A 2D sheet of Ge4SSeTe2 was studied in GGA-PBE (remark: doubtful), where its valence band maximum below the vacuum level equals 4.41 eV.

A 2D sheet of Mg2SiSe6S (both in-plane lattice constants changed by -0.75%) was studied in PW91 (remark: doubtful: the cells may differ in a second way, such as a distortion that only some of them made, so their differences needn't come from the stated change), where its valence band maximum below the vacuum level equals 5.96 eV.

A 2D sheet of Bi2Te2Se (both in-plane lattice constants changed by +0.75%) was studied in DFT-LDA, where its valence band maximum below the vacuum level equals 5.62 eV.

Within rev-vdW-DF2, a 2D sheet of Sn4S3Se is found to have a valence band maximum below the vacuum level of 4.49 eV.

Within GGA-PBE, a sheet of In3Ga5Se8 (-1% biaxial strain in its plane) is found to have a valence band maximum below the vacuum level of 5.83 eV.

A 2D sheet of MgSn2O3 was studied in PBE0@PBE, where its valence band maximum below the vacuum level equals 5.93 eV.

Within DFT-LDA, a 2D sheet of HfSnS4 (uniaxially strained by +4.5% along a shortest lattice vector, transverse dimensions unchanged) is found to have a valence band maximum below the vacuum level of 6.79 eV.

A 2D sheet of copper monobromide (CuBr) (in the unit cell of CuI) was studied in SCAN, where its valence band maximum below the vacuum level equals 5.43 eV.

Within HSE, a 2D sheet of platinum ditelluride (PtTe2) is found to have a valence band maximum below the vacuum level of 5.15 eV.

A sheet of Sn2S3Se (+3% uniaxial strain along a shortest lattice vector) was studied in DFT-LDA, where its valence band maximum below the vacuum level equals 6.57 eV.

A 2D sheet of molybdenum(IV) telluride (MoTe2) (both in-plane lattice constants changed by +1%) was studied in LAK, where its valence band maximum below the vacuum level equals 4.97 eV.

A 2D sheet of phosphorus(III) iodide (PI3) was studied in DFT-LDA, where its valence band maximum below the vacuum level equals 5.93 eV.

Within GGA-PBE, a sheet of SnGeSe2 (+2.4% biaxial strain in its plane) (remark: doubtful) is found to have a valence band maximum below the vacuum level of 5.03 eV.

A 2D sheet of Zr2Se3S (both in-plane lattice constants changed by +1.5%) was studied in DFT-LDA, where its valence band maximum below the vacuum level equals 5.93 eV.

Within MS2, a 2D sheet of stannous sulfide (SnS) is found to have a valence band maximum below the vacuum level of 4.85 eV.

Within HSE06@PBE, a sheet of CdS is found to have a valence band maximum below the vacuum level of 5.77 eV.

A 2D sheet of SnZnS2 was studied in PBE0@PBE (remark: doubtful), where its valence band maximum below the vacuum level equals 7.20 eV.

A sheet of HfZrN2Br2 (+3% uniaxial strain in its plane, at right angles to a shortest lattice vector) was studied in GGA-PBE, where its valence band maximum below the vacuum level equals 6.11 eV.

Within PBEsol+SOC, a sheet of GeSe is found to have a valence band maximum below the vacuum level of 4.30 eV.

Within GGA-PBEsol, a 2D sheet of MgCdBr4 is found to have a valence band maximum below the vacuum level of 7.14 eV.

Within GGA-PBE, a sheet of AlN (-1.6% uniaxial strain along a shortest lattice vector) is found to have a valence band maximum below the vacuum level of 5.32 eV.

A 2D sheet of mercury(I) molybdate (Hg2MoO4) was studied in AM05, where its valence band maximum below the vacuum level equals 6.51 eV.

Within DFT-LDA, a 2D sheet of Ge2SSe (both in-plane lattice constants changed by -2.4%) (remark: doubtful) is found to have a valence band maximum below the vacuum level of 4.55 eV.

Within DFT-LDA, a sheet of ScBCO (remark: doubtful) is found to have a valence band maximum below the vacuum level of 4.81 eV.